Calculated properties

We ran MACE-MPA-0 (machine-learned potential) on Ti2NbN3 (C2/m) (-3% biaxial strain in the (001) plane) and found that its ΔE vs. the undeformed cell is 22.39 meV atom⁻¹ and its mean biaxial stress (tension positive) is -12.57 GPa.
We ran MACE-MPA-0 (machine-learned potential) on 4H-GeC (P63mc) (+2% biaxial strain in the (0001) plane) and found that its ΔE vs. the undeformed cell is 13.39 meV atom⁻¹ and its mean biaxial stress (tension positive) is 8.480 GPa.
We ran DFT-PBE on Cu4InAu3Sn4 (P4mm) (+1.6% biaxial strain in the (001) plane, other dimensions held) (remark: doubtful) and found that its ΔE vs. the undeformed cell is 4.454 meV atom⁻¹.
We ran r2SCAN+rVV10 on tetragonal SnPbO2 (P4mm, No. 99) (-4.5% equibiaxial strain in (001)) and found that its ΔE vs. the undeformed cell is 42.72 meV atom⁻¹ and its mean biaxial stress (tension positive) is -8.518 GPa.